Calculations on Mn₅O₆ (No. 12) with r²SCAN+U yield a highest magnetic moment on any atom of 4.21 Bohr magnetons, a magnetization of 0.46 T and a min(E_non-FM) − EFM of -52.6 meV per magnetic atom. Experiment gives KGaO2 (Pbca) a density of 3.78 g/cm³. With r²SCAN, we obtain for KGaO₂ (No. 46) a density of 3.80 g/cm³, an energy above the lowest-energy combination of other phases of 27 meV per atom and a cohesive energy of 4.36 eV atom⁻¹. With r²SCAN, we obtain for wurtzite-derived Mg2SbN3 (Cmc21) an atomic volume of 13.5 Å^3/atom. Calculations on NbSe₂Cl₂ (No. 12) with r²SCAN+rVV10 yield a net magnetic moment μ of 0.00 μB/atom.